DFT results

1. AsSeCl in P3m1, ultrathin sheet, 1L nanosheet: PBEsol+D3(BJ)+SOC (remark: doubtful) ionization potential 5.61 eV
2. Bi2CaO6 in P-31m, (11-20) facet, thickness t = 11.1 Å: HISS ionization potential 9.01 eV
3. KHg2AlS4 in I222, (100) surface, 12.8 Å film: LDA ionization potential 6.12 eV
4. Ca2RaAs2 in P-3m1, (11-20) facet, thickness t = 4.9 Å: r²SCAN ionization potential 3.48 eV
5. BiF2Cl in Cmcm, (001) facet, thickness t = 7.2 Å: vdW-DF3-opt1 ionization potential 8.26 eV
6. CoFeLa2O6 in R-3, (11-20) facet, thickness t = 8.2 Å: r²SCAN ionization potential 4.93 eV
7. CrLiSe2 in P-3m1, (11-20) facet, thickness t = 10.9 Å: r²SCAN ionization potential 5.34 eV
8. Ti2HfSiO8 in Cmm2, (100) facet, thickness t = 9.6 Å: HSE06 ionization potential 8.37 eV
9. CoC4N2H8O4 in C2/m, sheet, 1 layer: r2SCAN+rVV10 ionization potential 4.81 eV
10. Fr4OCl2 in I4/mmm, (100) facet, thickness t = 11.6 Å: r2SCAN+D4 ionization potential 2.07 eV
11. VMnKF6 in P312, (11-20) facet, thickness t = 10.9 Å: r2SCAN+rVV10 ionization potential 5.29 eV
12. PbFAt in P4/nmm, ultrathin sheet, 2-layer: r2SCAN+rVV10 ionization potential 6.19 eV
13. AcSCl in F-43m, (110) facet, thickness t = 17.2 Å: HSE06 ionization potential 5.61 eV
14. monoclinic double perovskite NbInSr2O6, (010) facet, thickness t = 11.5 Å: r²SCAN ionization potential 5.94 eV
15. ThK4O4 in C2/m, (010) facet, thickness t = 7.5 Å: PBEsol ionization potential 2.66 eV
16. CuFrO in Cmcm, (100) facet, thickness t = 15.2 Å: r²SCAN ionization potential 2.21 eV
17. AgScTe2 in P-3m1, (10-10) facet, thickness t = 10.8 Å: PBEsol ionization potential 4.95 eV
18. RuSbAs in P21/c, (010) facet, thickness t = 12.8 Å: r²SCAN ionization potential 5.02 eV
19. TlNa2As in P21/m, (010) facet, thickness t = 4.5 Å: optPBE-vdW ionization potential 2.85 eV
20. In4Se3S, Ga substituting for In (site 1 of 4) in a sheet, 12.5% Ga: HSE06 ionization potential 6.52 eV
21. Ti2N2S in Cmc21, (010) facet, thickness t = 5.9 Å: PBEsol ionization potential 5.14 eV
22. In3SeF7, substitutional bromine impurity at the fluorine site (site 1 of 3) in a sheet, 1 of 21 replaced: HISS (remark: doubtful) ionization potential 8.77 eV
23. RbLiHgF6 in P312, (11-20) surface, 5.4 Å film: HSE12s+SOC ionization potential 8.97 eV
24. Pt4SSe4Te3 in Pm, ultrathin sheet, 1L nanosheet: LDA (remark: doubtful) ionization potential 4.99 eV